Calculated properties

| Formula | Symmetry | System | Method | Result |
|---|---|---|---|---|
| GdInN2 | R-3m | - | PBE | length of lattice vector a 3.483 angstrom; unit cell dimension c 16.26 angstrom |
| GeSi2O6 | C2 | Al substituting for Si, 25% Al | PBE0 | calculated max. energy gap near EF 4.958 eV; calculated energy gap between occupied and unoccupied states 0.000 eV; M_tot per cell 1 Bohr magnetons; max. atomic spin moment ms 0.249 Bohr magnetons |
| GaAl2P2As | P3m1, trigonal | As_Ga× center, vs. pure elements, 24 atoms/cell | MACE-MPA-0+D3(BJ) (machine-learned potential) | energy of formation 1.6 eV |
| LaYO3 | P3m1 | - | PBE0@PBE | calculated smallest direct gap 6.989 eV |